Simulation summary

r2SCAN gives WCr4Ga [F-43m] a B$_{0}$ of 251 GPa.
r2SCAN predicts that Y$_{2}$NbIr$_{3}$ [P6$_{3}$/mmc] has a B$_{0}$ of 184 GPa.
r2SCAN predicts that Sr2Ca6Rh [Fm-3m] has a B$_{0}$ of 17 GPa.
r2SCAN+rVV10 gives BaSr$_{2}$Ir [Cmcm] a B$_{0}$ of 20 GPa.
r2SCAN+rVV10 predicts that C$_{6}$H$_{4}$MoN$_{6}$O$_{8}$Zn$_{2}$ [I-42m] has a B$_{0}$ of 7 GPa.
r2SCAN gives Ba$_{3}$Bi(BO$_{3}$)$_{3}$ [R-3] a B$_{0}$ of 75 GPa.
r2SCAN predicts that Sr$_{2}$Ag$_{4}$In$_{5}$ [Immm] has a B$_{0}$ of 51 GPa.
r2SCAN predicts that Sc$_{6}$Ag$_{5}$Sn [Immm] has a B$_{0}$ of 86 GPa.
r2SCAN gives PdAg2Au [P4/mmm] a B$_{0}$ of 134 GPa.
r2SCAN predicts that SrY$_{2}$CrN$_{4}$ [Cmcm] has a B$_{0}$ of 136 GPa.
r2SCAN predicts that ZrCoZn4 [Pmma] has a B$_{0}$ of 116 GPa.
r2SCAN gives Zr$_{2}$MoPd [P4/mmm] a B$_{0}$ of 151 GPa.
r2SCAN gives Y$_{3}$Mg$_{3}$IrPtCu [P-6] a B$_{0}$ of 83 GPa.
r2SCAN gives CaPtIrO$_{6}$ [P-31c] a B$_{0}$ of 110 GPa.
r2SCAN predicts that PbZrO$_{4}$ [I4$_{1}$/a] has a B$_{0}$ of 172 GPa.
r2SCAN predicts that V$_{2}$Fe$_{3}$Ni$_{3}$ [Pmmm] has a B$_{0}$ of 177 GPa.
r2SCAN predicts that Y$_{2}$PS [P4/mmm] has a B$_{0}$ of 96 GPa.
r2SCAN+rVV10 gives BaAu$_{2}$BiSb [P2$_{1}$/m] a B$_{0}$ of 68 GPa.
r2SCAN+rVV10 gives C$_{10}$H$_{14}$B$_{2}$Cl$_{4}$MnN$_{2}$O$_{4}$ [P-1] a B$_{0}$ of 23 GPa.
r2SCAN gives Ca$_{3}$NiGe$_{3}$ [C2/m] a B$_{0}$ of 60 GPa.
r2SCAN gives Sr$_{2}$Pd [Pnma] a B$_{0}$ of 30 GPa.
r2SCAN gives Ta$_{2}$VRh [Ama2] a B$_{0}$ of 234 GPa.
r2SCAN+rVV10 predicts that SrCuInTe$_{3}$ [P2$_{1}$/m] has a B$_{0}$ of 40 GPa.
r2SCAN predicts that CaCuGeO4·H2O [P21/c] has a B$_{0}$ of 85 GPa.